First-principles data

bare TiN(100) versus amorphous Si3N4 with 4.3 NH2 and 4.3 NH per nm², initial uptake of tricarbonyl(2,3-dimethylbutadiene)ruthenium after the inhibitor pyridine (100 Pa; a layer with a one-molecule gap in each cell wherever it stays), precursor at 10 Pa; transition-state theory on optB88-vdW//r2SCAN+rVV10 (no better than guessing on published processes) (remark: r2SCAN+rVV10 missed its lab check on sticking probabilities; first steps on ideal surfaces, not a film's selectivity; one patch of a glass that a learned potential made; the limits are for a further step that takes 1 s or no time; the slab has a lower form; this approach missed its lab check on selectivity; uptake on TiN(100) may be too low); lower bound on log₁₀(r_TiN(100)/r_Si3N4) at 150 °C -6.2; lower bound on log₁₀(r_TiN(100)/r_Si3N4) at 250 °C -8.1; lower bound on log₁₀(r_TiN(100)/r_Si3N4) at 350 °C -9.4; upper-bound log10 uptake-rate ratio TiN(100)/Si3N4 at 150 °C -2.8; upper-bound log10 uptake-rate ratio TiN(100)/Si3N4 at 250 °C -2.7; upper-bound log10 uptake-rate ratio TiN(100)/Si3N4 at 350 °C -2.7